Calculated properties

amorphous Si–B–O (29.6 at.% Si, 4.4 at.% B and 65.9 at.% O)
functional: r²SCAN+rVV10
remark: a learned potential made the glass
material density: 2.155 g cm⁻³
modulus of elasticity: 61.1 GPa
average coordination number of the cations: 3.86
avg. bond length: 1.595 Å
formation energy: -2.92 eV atom⁻¹

amorphous Si5Te90Se5
functional: r²SCAN+rVV10
remark: a learned potential made the glass
material density: 5.514 g cm⁻³
modulus of elasticity: 18.8 GPa
mean coordination: 2.29
avg. bond length: 2.769 Å
formation energy: 0.0894 eV atom⁻¹

amorphous Hf–Zr–Y–O–N (15.6 at.% Hf, 12.4 at.% Zr, 7.4 at.% Y, 59.4 at.% O and 5.2 at.% N)
functional: r²SCAN+rVV10
remark: a learned potential made the glass
material density: 7.238 g cm⁻³
modulus of elasticity: 141 GPa
average coordination number of the cations: 6.37
avg. bond length: 2.165 Å
formation energy: -3.56 eV atom⁻¹

amorphous Fe38Co24P24Al14
functional: DFT-r2SCAN
remark: a learned potential made the glass
material density: 6.535 g cm⁻³
mean coordination: 11.7
avg. bond length: 2.537 Å
formation energy: -0.215 eV atom⁻¹

amorphous AsTeSe (atomic ratio As:Te:Se = 31:5:64)
functional: r²SCAN+rVV10
remark: a learned potential made the glass
material density: 4.440 g cm⁻³
modulus of elasticity: 13.4 GPa
mean coordination: 2.31
avg. bond length: 2.432 Å
formation energy: -0.00751 eV atom⁻¹

amorphous Hf35Zr29Al20Ta16 oxide
functional: r²SCAN+rVV10
remark: a learned potential made the glass
material density: 7.028 g cm⁻³
modulus of elasticity: 138 GPa
average coordination number of the cations: 5.99
avg. bond length: 2.050 Å
formation energy: -3.48 eV atom⁻¹

amorphous SbTeSe (atomic ratio Sb:Te:Se = 5:85:10)
functional: r²SCAN+rVV10
remark: a learned potential made the glass
material density: 5.670 g cm⁻³
modulus of elasticity: 19.0 GPa
mean coordination: 2.30
avg. bond length: 2.818 Å
formation energy: 0.0991 eV atom⁻¹

amorphous In–Si–Zn–Hf–O (28.8 at.% In, 4.7 at.% Si, 3.9 at.% Zn, 2 at.% Hf and 60.6 at.% O)
functional: r²SCAN+rVV10
remark: a learned potential made the glass
material density: 6.372 g cm⁻³
modulus of elasticity: 97.6 GPa
average coordination number of the cations: 5.28
avg. bond length: 2.090 Å
formation energy: -2.04 eV atom⁻¹

amorphous Hf40La36Zr24 oxide
functional: r²SCAN+rVV10
remark: a learned potential made the glass
material density: 7.156 g cm⁻³
modulus of elasticity: 114 GPa
average coordination number of the cations: 6.49
avg. bond length: 2.255 Å
formation energy: -3.74 eV atom⁻¹

amorphous Hf–Al–Si–Zr–O (12.3 at.% Hf, 10.9 at.% Al, 9.1 at.% Si, 2.8 at.% Zr and 64.9 at.% O)
functional: r²SCAN+rVV10
remark: a learned potential made the glass
material density: 5.408 g cm⁻³
modulus of elasticity: 118 GPa
average coordination number of the cations: 5.13
avg. bond length: 1.926 Å
formation energy: -3.34 eV atom⁻¹

amorphous Ti–Ge–Nb–Ta–O (10 at.% Ti, 9.7 at.% Ge, 8.2 at.% Nb, 3.5 at.% Ta and 68.6 at.% O)
functional: r²SCAN+rVV10
remark: a learned potential made the glass
material density: 4.634 g cm⁻³
modulus of elasticity: 87.9 GPa
average coordination number of the cations: 5.11
avg. bond length: 1.888 Å
formation energy: -2.66 eV atom⁻¹

amorphous Hf–Si–Zr–O–N (19.6 at.% Hf, 14.8 at.% Si, 2.6 at.% Zr, 41.6 at.% O and 21.5 at.% N)
functional: r²SCAN+rVV10
remark: a learned potential made the glass
material density: 6.850 g cm⁻³
modulus of elasticity: 150 GPa
average coordination number of the cations: 5.26
avg. bond length: 1.994 Å
formation energy: -2.69 eV atom⁻¹

amorphous Ta32Hf28Lu28Y12 oxide
functional: r²SCAN+rVV10
remark: a learned potential made the glass
material density: 8.482 g cm⁻³
modulus of elasticity: 120 GPa
average coordination number of the cations: 6.18
avg. bond length: 2.129 Å
formation energy: -3.53 eV atom⁻¹

amorphous Sb3S7
functional: r²SCAN+rVV10
remark: a learned potential made the glass
material density: 3.612 g cm⁻³
modulus of elasticity: 18.3 GPa
mean coordination: 2.41
formation energy: -0.114 eV atom⁻¹

amorphous Sn31Zr27Ga23In19 oxide
functional: r²SCAN+rVV10
remark: a learned potential made the glass
material density: 6.081 g cm⁻³
modulus of elasticity: 125 GPa
average coordination number of the cations: 5.70
avg. bond length: 2.072 Å
formation energy: -2.36 eV atom⁻¹

amorphous GaAsSe (atomic ratio Ga:As:Se = 12:33:55)
functional: r²SCAN+rVV10
remark: a learned potential made the glass
material density: 4.518 g cm⁻³
modulus of elasticity: 20.1 GPa
mean coordination: 2.69
avg. bond length: 2.431 Å
formation energy: -0.186 eV atom⁻¹

CoZrP glass (atomic ratio Co:Zr:P = 80:15:5)
functional: DFT-r2SCAN
remark: a learned potential made the glass
material density: 8.256 g cm⁻³
mean coordination: 12.3
avg. bond length: 2.605 Å
formation energy: -0.0894 eV atom⁻¹

amorphous Al83Lu12Si5 oxide
functional: r²SCAN+rVV10
remark: a learned potential made the glass
material density: 4.001 g cm⁻³
modulus of elasticity: 143 GPa
average coordination number of the cations: 4.71
avg. bond length: 1.869 Å
formation energy: -3.27 eV atom⁻¹

amorphous Zr–Pb–La–Te–O (10.8 at.% Zr, 7.8 at.% Pb, 7.1 at.% La, 11.5 at.% Te and 62.9 at.% O)
functional: r²SCAN+rVV10
remark: a learned potential made the glass
material density: 5.936 g cm⁻³
modulus of elasticity: 52.8 GPa
average coordination number of the cations: 5.26
avg. bond length: 2.232 Å
formation energy: -2.44 eV atom⁻¹

amorphous GeTeSe (atomic ratio Ge:Te:Se = 20:45:35)
functional: r²SCAN+rVV10
remark: a learned potential made the glass
material density: 4.938 g cm⁻³
modulus of elasticity: 17.6 GPa
mean coordination: 2.47
avg. bond length: 2.555 Å
formation energy: -0.0429 eV atom⁻¹

amorphous Al49Si28Hf23 oxynitride with 43% N
functional: r²SCAN+rVV10
remark: a learned potential made the glass
material density: 4.957 g cm⁻³
modulus of elasticity: 170 GPa
average coordination number of the cations: 4.63
avg. bond length: 1.902 Å
formation energy: -2.39 eV atom⁻¹

amorphous GeTe (atomic ratio Ge:Te = 16:84)
functional: r²SCAN+rVV10
remark: a learned potential made the glass
material density: 5.526 g cm⁻³
modulus of elasticity: 19.1 GPa
mean coordination: 2.47
avg. bond length: 2.741 Å
formation energy: 0.0912 eV atom⁻¹

amorphous Ge–Zr–Al–O (17.9 at.% Ge, 10.3 at.% Zr, 6.2 at.% Al and 65.6 at.% O)
functional: r²SCAN+rVV10
remark: a learned potential made the glass
material density: 4.336 g cm⁻³
modulus of elasticity: 82.1 GPa
average coordination number of the cations: 4.88
avg. bond length: 1.907 Å
formation energy: -2.52 eV atom⁻¹

amorphous GeTeSe (atomic ratio Ge:Te:Se = 44:45:11)
functional: r²SCAN+rVV10
remark: a learned potential made the glass
material density: 5.310 g cm⁻³
modulus of elasticity: 25.8 GPa
mean coordination: 2.87
avg. bond length: 2.651 Å
formation energy: 0.0160 eV atom⁻¹